When the (010) surface plane of intermetallic Hf2CoAu in P21/m (slab thickness = 8.3 Å) is calculated with DFT-LDA, the density of states within about 0.2 eV of the Fermi level is 0.799 states/eV per atom. We ran r2SCAN+rVV10 on the (11-20) surface plane of intermetallic MoRhCo2 in P3m1 (slab thickness = 8.0 Å) and found that its density of states within about 0.2 eV of the Fermi level is 0.945 states/eV per atom, its spin polarisation near the Fermi level is -22.31 % and its largest spin moment on one atom is 2.168 μB. When the (10-10) surface of CaNi2Ga in P63/mmc (3.5 Å film) is calculated with HISS (remark: doubtful), the density of states within about 0.2 eV of the Fermi level is 0.569 states/eV per atom. We ran WC on the (100) surface plane of YLaBC2 in I4mm (slab thickness = 7.5 Å) and found that its density of states within about 0.2 eV of the Fermi level is 0.534 states/eV per atom. When the (100) surface plane of intermetallic V2WCr3 in Cmmm (slab thickness = 6.2 Å) is calculated with DFT (PBEsol), the density of states within about 0.2 eV of the Fermi level is 1.333 states/eV per atom. We ran DFT (PBEsol) on a (100) film of Ca2MgPt2 (about 9 Å thick, with Sr for the outermost Ca) (remark: doubtful) and found that its density of states within about 0.2 eV of the Fermi level is 0.488 states/eV per atom. When the (101) surface plane of titanium ruthenium germanide Ti4Ru5Ge in P4/mmm (slab thickness = 9.0 Å) is calculated with HISS, the density of states within about 0.2 eV of the Fermi level is 0.222 states/eV per atom. We ran DFT (PBEsol) on the (100) surface plane of calcium hafnium tantalum nitride Ca3Hf2TaN6 in C2/m (slab thickness = 13.9 Å) and found that its density of states within about 0.2 eV of the Fermi level is 0.132 states/eV per atom. We ran HSEsol on the (100) surface of Zr5Cu2Al in I4/mmm (4.3 Å film) and found that its density of states within about 0.2 eV of the Fermi level is 0.879 states/eV per atom. When the (100) surface of Ti4CO5 in C2/m (18.3 Å film) is calculated with hybrid DFT (HSE06), the density of states within about 0.2 eV of the Fermi level is 0.185 states/eV per atom. When the (100) surface plane of hafnium vanadium phosphide HfV2P in Cmcm (slab thickness = 5.0 Å) is calculated with r2SCAN+SOC, the density of states within about 0.2 eV of the Fermi level is 1.015 states/eV per atom. We ran r2SCAN-L on intermetallic Ta4Al5 in I4/mmm and found that its density of states within about 0.2 eV of the Fermi level is 0.356 states/eV per atom. We ran DFT (PBEsol) on the (110) surface of TiTaMoCo in F-43m (6.5 Å film) (remark: doubtful) and found that its density of states within about 0.2 eV of the Fermi level is 1.093 states/eV per atom. When a slab cut parallel to the (001) plane of barium iridium arsenide BaIrAs2 (approximately 11 Å thick, indexed in the ordered unit cell, with Co on the outermost Ir sites) is calculated with DFT (r2SCAN), the density of states within about 0.2 eV of the Fermi level is 0.594 states/eV per atom. When the (10-10) surface plane of intermetallic MgPd3Au3 in P63/m (slab thickness = 12.8 Å) is calculated with DFT (r2SCAN), the density of states within about 0.2 eV of the Fermi level is 0.275 states/eV per atom. When the (101) surface of Ti4IrAu in P4/mmm (11.6 Å film) is calculated with DFT (PBEsol), the density of states within about 0.2 eV of the Fermi level is 0.737 states/eV per atom.